Formula, Symmetry, System, Theory, Remark, Result
amorphous Ga2O3 (a-Ga2O3), -, "O atom (bonded to 3 Ga at 1.83 to 1.93 Å), no defects, quench #1", LAK on r2SCAN geometries, such values missed their lab check; a learned potential made the glass, electric quadrupole coupling constant C_Q of the O-17 nucleus 5.40 MHz
"pyrrole adsorbed on TiN(111), with a full layer of NH in the places of the next N", -, "molecular adsorption, coverage 1.08 nm⁻²", r2SCAN+rVV10, an idealized termination, "shortest N-H···N hydrogen bond length, from the adsorbate's H to the acceptor 2.31 Å; largest change in nitrogen-hydrogen bond length on adsorption 0.012 Å"
surface reaction SiF(CH3)3_ads → Si(CH3)3_ads + F_ads on single-crystal Ir(111), -, -, harmonic transition-state theory on r2SCAN+rVV10//rev-vdW-DF2, the same calculation in rev-vdW-DF2 missed its lab check on barriers, "base-10 logarithm of the forward reaction rate constant in s⁻¹ at 200 °C 0.3; base-10 logarithm of the forward reaction rate constant in s⁻¹ at 300 °C 2.3; base-10 logarithm of the forward reaction rate constant in s⁻¹ at 400 °C 3.7; common logarithm of the rate constant of the back reaction in s⁻¹ per site, at 300 °C and unit coverages 8.3; log10 of the reaction probability per gas-surface collision at 300 °C -8.3"
HfO2 (Pca2₁), -, "+1% biaxially strained (001) film, homogeneous polarization reversal along the T-phase path", r2SCAN, not checked against measurements, "barrier height for polarization switching 85.0 meV per formula unit; c-axis spontaneous polarization, half the polarization change on switching 48.4 μC/cm²"
rutile TiO2 with 2 Al for Ti and 1 O vacancy in 16 formula units, -, "lowest arrangement found, (110) film at 0% biaxial strain, space group Fmm2, the ideal rutile cell's axes a ≤ b", LDA, the same calculation in PBEsol on the r2SCAN+rVV10 structure missed its lab check; for one orientation of the dopants, electronic contribution to the permittivity along a 6.27; high-frequency dielectric constant along b 6.27; high-frequency dielectric constant along c 7.71
dissociation step *Al(C2H5)2 → *Al(C2H5) + *C2H5 on the (110) facet of IrAl terminated by both Al and Ir, -, -, harmonic transition-state theory on RPBE//rev-vdW-DF2, -, "base-10 logarithm of the forward reaction rate constant in s⁻¹ at 200 °C 10.0; base-10 logarithm of the forward reaction rate constant in s⁻¹ at 300 °C 10.5; base-10 logarithm of the forward reaction rate constant in s⁻¹ at 400 °C 10.9; common logarithm of the rate constant of the back reaction in s⁻¹ per site, at 300 °C and unit coverages 4.9"
MoSi2-type Ti2Zn, I4/mmm, r2SCAN structure, r2SCAN, -, "product of bulk resistivity and electron mean free path for current along a, with constant mean free path 9.99 ×10⁻¹⁶ Ω m²; ρ₀λ product along c (constant mean free path approximation) 13.9 ×10⁻¹⁶ Ω m²; resistivity-mean free path product ρλ in the constant-λ approximation (from the orientationally averaged conductivity) 11.0 ×10⁻¹⁶ Ω m²"
"reaction of HF2⁻ with the cyclic SiF2O(SiH2O)2 cluster in water (strained SiO2 model, breaking the Si–O bond of SiF2-O)", -, "extra explicit waters: 3, etchant: 1 M, mechanism: associative", LC-ωPBE-D3(BJ)/SMD//B3LYP-D4, this method missed its lab check; the change with temperature is unreliable, base-10 logarithm of the per-bond Eyring rate in s⁻¹ at 80 °C and an etchant concentration of 1 mol L⁻¹ 7.7
3C-carborundum, -, Ca at the C position, G₀W₀@r2SCAN + r2SCAN relaxation energies, not converged with the cell's size; not checked against measurements, transition level ε(2+/+) measured from the VBM 1.59 eV
"CF4 adsorbed on bare Si0.5Ge0.5(100), with buckled dimers (p(2×2))", -, "coverage 0.82 per nm², intact", rev-vdW-DF2//r2SCAN+rVV10, the same calculation in r2SCAN+rVV10 missed its lab check; one random arrangement of the alloy, "adsorption energy, negative when adsorption is favourable -0.17 eV"
surface reaction NCCN_ads → CCN_ads + N_ads on single-crystal Rh(211), -, -, RPBE//rev-vdW-DF2, -, energy barrier for the surface reaction from the adsorbed initial state 0.54 eV
YSi, Cmcm, stoichiometric crystal, r2SCAN + transition-state theory with r2SCAN vibrations, this method missed its lab check on diffusion in compounds; a lower path may exist, "Ea of Si net-transport diffusivity (not tracer) at 300 °C, ∥ c 3.02 eV; log10 D_Si (cm²/s) at 100 °C, ∥ c, net transport, not tracer -41.9; log10 D_Si (cm²/s) at 300 °C, ∥ c, net transport, not tracer -27.7; log10 D_Si (cm²/s) at 400 °C, ∥ c, net transport, not tracer -23.7; D0,c(Si), net-transport diffusivity, not tracer 0.08 cm²/s; activation volume for net-transport (non-tracer) diffusion of Si along the c axis 0.92 atomic volumes"